Calculated properties

According to DFT-r2SCAN, an O atom (bonded to 2 Ga and 1 Zn; 3.94 Å from the defect) at an O vacancy (charge +2; the missing O was bonded to 1 In, 1 Ga and 1 Zn; nearest metals Zn at 1.9 Å, In at 2.2 Å, Ga at 2.5 Å, Ga at 3.2 Å and Ga at 3.3 Å) in low-density amorphous InGaZnO4 (4.75 g/cm³) (remark: such values missed their lab check; a learned potential made the glass) has a ¹⁷O quadrupole coupling C_Q (eQV_zz/h) of 4.17 MHz and an asymmetry parameter of the nuclear quadrupole interaction of 0.65.